Calculated properties

r²SCAN gives HfAl3Si [P-4m2] (nonmagnetic calculation) a density of 5.66 g/cm³, a cohesive energy of the solid of 4.63 eV atom⁻¹ and a DOS at the Fermi level of 0.226 per eV per atom.
r2SCAN+U gives CaW2O6 [Pmn21] a computed minimum direct band gap of 0.49 eV.